Computed values

## Bi₂O₄Sr (C2/m, monoclinic)
HSE06+D3(BJ) results
calculated energy band gap: 3.72 eV

## O₂Ru₂S₄Sr (C2, monoclinic)
PBEsol+DMFT results
calculated energy band gap: 0.00 eV

## BrClH₄O₂Pb (Cm, monoclinic)
DFT-HSE06 results
calculated energy band gap: 4.54 eV

## Sn2P2TeSe (Imm2)
DFT (LDA) results
calculated energy band gap: 0.00 eV

## Mg₂NSbSr (P4/mmm, tetragonal)
PBE0-1/3 results
calculated energy band gap: 0.43 eV

## Ba₄MgTe₅ (I4/mmm, tetragonal)
DFT-HSE06 results
calculated energy band gap: 1.91 eV

## Au3InAl2 (P4/mmm)
DFT-HSE06 results
calculated energy band gap: 0.00 eV

## CuKSe (Cmcm, orthorhombic)
DFT-PBEsol results
calculated energy band gap: 1.55 eV